DFT results

hydrogenated a-C containing 36 atom % H (C96H54 supercell), one N2 molecule, at one cell's bottleneck, in a ring of 21 C atoms, centred 1.34 Å from the nearest atom of the undisturbed glass, closest contact N to H 2.03 Å, at the transition state
functional: r2SCAN+rVV10
remark: the glass is a bond-switching model; for the intact gas, which may also react with the glass
net AIM charge on the molecule: -0.07 e
length of the intramolecular bond (r_intra): 1.114 Å
largest single-atom displacement of the glass network: 0.89 Å
ΔE_strain of the amorphous host: 0.70 eV

densified amorphous SiO2, one HF molecule, at one cell's bottleneck, in a ring of 10 Si and 10 O atoms, centred 2.1 Å from the nearest atom of the undisturbed glass, closest contact H to O 1.61 Å, at the transition state
functional: r2SCAN+rVV10
remark: the glass is a bond-switching model
net AIM charge on the molecule: -0.05 e
length of the intramolecular bond (r_intra): 0.954 Å
largest single-atom displacement of the glass network: 0.37 Å
ΔE_strain of the amorphous host: 0.38 eV

non-crystalline SiCN hydrogenated to 39 at.% H (cell formula Si36N22C28H54), one CH4 molecule, at one cell's lowest site, centred 2.17 Å from the nearest atom of the undisturbed glass, closest contact H to H 2.11 Å, at rest
functional: r2SCAN+rVV10
remark: the glass is a bond-switching model
net AIM charge on the molecule: -0.01 e
longest intramolecular bond length: 1.093 Å
largest single-atom displacement of the glass network: 0.63 Å
ΔE_strain of the amorphous host: 0.06 eV

porous low-k organosilicate glass (SiCOH) with two methyl groups per three Si atoms (simulated as Si27C18O45H54), one H2O molecule, at one cell's bottleneck, centred 2.07 Å from the nearest atom of the undisturbed glass, closest contact H to O 1.98 Å, at the transition state
functional: r2SCAN+rVV10
remark: the glass is a bond-switching model
net AIM charge on the molecule: -0.03 e
longest intramolecular bond length: 0.969 Å
largest single-atom displacement of the glass network: 0.58 Å
ΔE_strain of the amorphous host: 0.09 eV

amorphous SiOCN (hydrogen content 11 at.%, cell composition Si40O40N18C10H14), one N2 molecule, at one cell's lowest site, centred 2.97 Å from the nearest atom of the undisturbed glass, closest contact N to H 2.47 Å, at rest
functional: r2SCAN+rVV10
remark: the glass is a bond-switching model; for the intact gas, which may also react with the glass
net AIM charge on the molecule: -0.01 e
length of the intramolecular bond (r_intra): 1.113 Å
largest single-atom displacement of the glass network: 0.05 Å
ΔE_strain of the amorphous host: 0.00 eV

BPSG dielectric containing three boron and two phosphorus atoms per 14 silicon atoms (represented by Si28B6P4O75), one Cl2 molecule, at one cell's lowest site, centred 3 Å from the nearest atom of the undisturbed glass, closest contact Cl to O 2.94 Å, at rest
functional: r2SCAN+rVV10
remark: the glass is a bond-switching model
net AIM charge on the molecule: 0.00 e
length of the intramolecular bond (r_intra): 1.989 Å
largest single-atom displacement of the glass network: 0.11 Å
ΔE_strain of the amorphous host: 0.03 eV

organosilicate glass (SiCOH) with CH2 as a quarter of its bridges (modelled as Si32C16O48H32), one H2O molecule, at one cell's bottleneck, in a ring of 8 Si, 2 C and 6 O atoms, centred 1.51 Å from the nearest atom of the undisturbed glass, closest contact H to O 1.78 Å, at the transition state
functional: r2SCAN+rVV10
remark: the glass is a bond-switching model
net AIM charge on the molecule: -0.02 e
longest intramolecular bond length: 0.970 Å
largest single-atom displacement of the glass network: 1.21 Å
ΔE_strain of the amorphous host: 0.32 eV

organosilicate glass (SiCOH) with CH3/Si = 1 (Si22C22O33H66 model), one NH3 molecule, at one cell's bottleneck, centred 1.51 Å from the nearest atom of the undisturbed glass, closest contact H to H 2.10 Å, at the transition state
functional: r2SCAN+rVV10
remark: the glass is a bond-switching model; one of the path's saddles is unconfirmed, so the barrier may be too low
net AIM charge on the molecule: 0.01 e
longest intramolecular bond length: 1.019 Å
largest single-atom displacement of the glass network: 1.79 Å
ΔE_strain of the amorphous host: 0.22 eV

phosphosilicate glass (PSG) with P:Si = 1:8 (Si32P4O74 model), one N2 molecule, at one cell's lowest site, centred 3.21 Å from the nearest atom of the undisturbed glass, closest contact N to O 3.08 Å, at rest
functional: r2SCAN+rVV10
remark: the glass is a bond-switching model
net AIM charge on the molecule: -0.01 e
length of the intramolecular bond (r_intra): 1.112 Å
largest single-atom displacement of the glass network: 0.04 Å
ΔE_strain of the amorphous host: 0.00 eV

Si4O5N2 glass, one HF molecule, at one cell's lowest site, centred 2.57 Å from the nearest atom of the undisturbed glass, closest contact H to O 1.63 Å, at rest
functional: r2SCAN+rVV10
remark: a learned potential made the glass; for the intact gas, which may also react with the glass
net AIM charge on the molecule: -0.04 e
length of the intramolecular bond (r_intra): 0.956 Å
largest single-atom displacement of the glass network: 0.08 Å
ΔE_strain of the amorphous host: 0.06 eV

Ta2O5 glass, one N2 molecule, at one cell's bottleneck, in a ring of 5 Ta and 5 O atoms, centred 1.58 Å from the nearest atom of the undisturbed glass, closest contact N to O 2.21 Å, at the transition state
functional: r2SCAN+rVV10
remark: a learned potential made the glass; bonds of the glass change
net AIM charge on the molecule: -0.11 e
length of the intramolecular bond (r_intra): 1.114 Å
largest single-atom displacement of the glass network: 1.04 Å
ΔE_strain of the amorphous host: 1.71 eV
strain energy remaining after removal of the gas: 0.27 eV

amorphous hydrogenated silicon nitride (SiN:H) with 20 atomic percent hydrogen (simulation cell Si44N62H26), one NO molecule, at one cell's lowest site, centred 2.8 Å from the nearest atom of the undisturbed glass, closest contact N to H 2.39 Å, at rest
functional: r2SCAN+rVV10
remark: the glass is a bond-switching model; the search can miss sites where the gas takes an electron or reacts
net AIM charge on the molecule: -0.06 e
fraction of the free-molecule spin retained on the molecule: 0.97
length of the intramolecular bond (r_intra): 1.169 Å
largest single-atom displacement of the glass network: 0.07 Å
ΔE_strain of the amorphous host: 0.01 eV

amorphous fluorinated silicon oxide (SiOF) with 7 at.% fluorine (simulation cell Si36F8O68), one triplet O2 molecule, at one cell's lowest site, centred 3.02 Å from the nearest atom of the undisturbed glass, closest contact O to F 3.02 Å, at rest
functional: r2SCAN+rVV10
remark: the glass is a bond-switching model; the search can miss sites where the gas takes an electron or reacts
net AIM charge on the molecule: -0.01 e
fraction of the free-molecule spin retained on the molecule: 0.99
length of the intramolecular bond (r_intra): 1.225 Å
largest single-atom displacement of the glass network: 0.03 Å
ΔE_strain of the amorphous host: 0.00 eV

non-crystalline SiCN hydrogenated to 21 at.% H (cell formula Si46N32C26H28), one HF molecule, at one cell's lowest site, centred 2.26 Å from the nearest atom of the undisturbed glass, closest contact H to N 1.64 Å, at rest
functional: r2SCAN+rVV10
remark: the glass is a bond-switching model; for the intact gas, which may also react with the glass
net AIM charge on the molecule: -0.10 e
length of the intramolecular bond (r_intra): 0.988 Å
largest single-atom displacement of the glass network: 0.27 Å
ΔE_strain of the amorphous host: 0.10 eV

Al2SiO5 glass, one N2 molecule, at one cell's lowest site, centred 2.48 Å from the nearest atom of the undisturbed glass, closest contact N to O 2.48 Å, at rest
functional: r2SCAN+rVV10
remark: a learned potential made the glass
net AIM charge on the molecule: -0.09 e
length of the intramolecular bond (r_intra): 1.114 Å
largest single-atom displacement of the glass network: 0.33 Å
ΔE_strain of the amorphous host: 0.23 eV

Sc2O3 glass, one H2O molecule, at one cell's lowest site, centred 1.58 Å from the nearest atom of the undisturbed glass, closest contact H to O 1.40 Å, at rest
functional: r2SCAN+rVV10
remark: a learned potential made the glass; bonds of the glass change; for the intact gas, which may also react with the glass
net AIM charge on the molecule: -0.08 e
longest intramolecular bond length: 1.049 Å
largest single-atom displacement of the glass network: 0.84 Å
ΔE_strain of the amorphous host: 0.98 eV